formula & symmetry & system & method & remark & work function [eV] \\
\hline
Cu5In & P-62m & (10-10) surface, 7.9 Å film & HISS & doubtful & 4.4 \\
Au2AgAl & P4/mmm & (110) surface, 4.4 Å film & HISS & - & 4.5 \\
Y$_4$Ga$_2$N (yttrium gallium nitride) & I4/mmm, No. 139 & (001)-oriented surface, 14.8 Å film & HSE06 & - & 2.9 \\
Mo-Cr compound MoCr$_4$ & I4/m, No. 87 & (100)-oriented surface, 9.7 Å film & BEEF-vdW & - & 4.5 \\
MoNiB$_2$ (molybdenum nickel boride) & Pnma, No. 62 & (001)-oriented surface, 8.9 Å film & HSE06 & - & 4.6 \\
FePd2Zn & - & (110) film, about 8 Å thick, with In for the outermost Zn & TM & - & 4.5 \\
Y-Zn-Sn compound YZnSn$_2$ & P4/nmm, No. 129 & (100)-oriented surface, 4.3 Å film & r2SCAN+SOC & - & 4.2 \\
Y-Ir-Bi compound YIrBi & P-62m, No. 189 & (10-10)-oriented surface, 6.6 Å film & r2SCAN+SOC & - & 3.2 \\
Ti$_3$MoN$_2$ (titanium molybdenum nitride) & C2/m, No. 12 & (100)-oriented surface, 12.7 Å film & PBEsol & - & 3.5 \\
V-Ir compound VIr$_2$ & I4$_1$/amd, No. 141 & (001)-oriented surface, 17.3 Å film & optB88-vdW & - & 4.8 \\
La-Pd-Ga compound LaPd$_2$Ga & P6$_3$/mmc, No. 194 & (10-10)-oriented surface, 11.4 Å film & r2SCAN+SOC & - & 3.3 \\
Sr2Cu & Pnma & (010) surface, 8.6 Å film & HSE06 & - & 2.7 \\